Calculated properties

[r2SCAN] Ni substituting for W at the (114)[1-10] symmetric tilt grain boundary in C11b WSi2, one solute atom per 0.82 nm² (remark: not checked against measurements): segregation energy at the most stable site, relative to a substitutional site in bulk WSi2 (negative = favorable segregation) = -1.96 eV